Calculated properties

According to DFT (r2SCAN), powellite (CaMoO₄) has a lattice constant a of 5.226 Å and a lattice constant c of 11.38 Å. As measured, it has a = 5.226, c = 11.43 Å (scheelite, 298 K, X-ray diffraction). At the r2SCAN+rVV10 level, MgV₂O₆(001) (space group C2/c) (5.4 Å film) shows an ionization energy of 7.7 eV. According to DFT (PBEsol), the (11-20) surface of KTbS2 (space group R-3m) (4.0 Å film) has an electron affinity of 3.7 eV. According to DFT (r2SCAN), ZrPbO₄ (space group I4₁md) has a hole mass (harmonic mean over directions) of 1.881 m_e. At the SOGGA level, CaSb7Te6 (space group R3m) (far pair) (remark: doubtful: it includes the strain energy of another functional's geometry) shows an interaction energy of the pair (negative for attraction) of 1.756 eV. According to hybrid DFT (HSE06), Pt₄In (space group I4/m) has a calculated band gap of 0.0 eV. According to vdW-DF3-opt1, SrMg₂Pt (space group R3m) (remark: doubtful: it includes the strain energy of another functional's geometry) has an energy of formation of -0.5 eV/atom. At the BLYP level, Pt_Co (next to 7 Si) in Ru₃Co₅Si₈ (space group R3) (1 in 10) (remark: doubtful: the average over energy may be far from the value at the Fermi level itself, and can even change the other way) shows a density of states within about 0.4 eV of the Fermi level of 0.564 states/eV per atom. At the DFT (PBEsol) level, ScIrGa (space group Pnma) shows an energy of formation of -0.9 eV/atom. At the DFT (r2SCAN) level, Au₈CuSn₂ (space group C2/m) shows a mean distance from Au to its 9 nearest neighbours of 2.871 Å. At the MACE-MPA-0 (machine-learned potential) level, Pt₂PdCu₃ (space group P4/mmm) shows a lowest optical phonon at the zone centre (negative if imaginary) of 65.69 cm⁻¹. According to hybrid DFT (HSE06), the (100) surface of HfMoGe (space group Pnma) (7.0 Å film) has a work function of 3.0 eV. According to hybrid DFT (HSE06), neutral v_Ba (16-fold site) in Ba₃Au₂In₇ (space group C2/m) (36-atom cell, from the pure elements) (remark: doubtful: it includes the strain energy of another functional's geometry) has a defect formation energy of 2.0 eV. At the SevenNet-l3i5 (machine-learned potential) level, Mg4Zr4Pd3Pt5 (space group Cm) shows an energy of formation of -0.9 eV/atom. At the PET-OMat-S (machine-learned potential) level, Te substituting for Sb (8-fold site) in BaCaZnSb2 (space group Cmc21) (1 in 12) shows a substitution energy of -0.7 eV. At the r2SCAN0 level, Mg₂₄CSe₂₃ (space group R3) shows a calculated gap between filled and empty levels of 0.000 eV and a largest spin moment on one atom of 1.289 μB.